formula & symmetry & system & functional & density of states within about 0.4 eV of the Fermi level [states/eV per atom] \\
\hline
cubic Laves phase HfNi$_{2}$ & - & - & LAK & 0.597 \\
TiMoSiGe & P-6m2 & 4 + 4 superlattice & LDA & 0.635 \\